{"formula": "NiCl2(10-14)", "case": "top Ni atom (originally bonded to 5 Cl) carrying 2 Me2amd (the surface has 2 Cl fewer; Me2amd = N,N'-dimethylacetamidinate), surface area of 1.44 nm² per cell", "xc": "r2SCAN+rVV10", "Bader atomic charge of Ni [e]": 1.14, "total ligand charge from Bader analysis [e]": -0.85, "outward shift of the Ni atom [Å]": 0.45, "d_min(Ni–surface) [Å]": 2.43, "number of remaining Ni–surface bonds": 3}